Simulation summary

Task: estimate the HSE06 result for ScMnFeCoC (Pmmm, no. 47) (remark: doubtful: it includes the strain energy of another functional's geometry).
Answer: enthalpy of mixing ΔH_mix from the P4/mmm end members ScMnCo₂C and ScMnFe₂C 50.68 meV per atom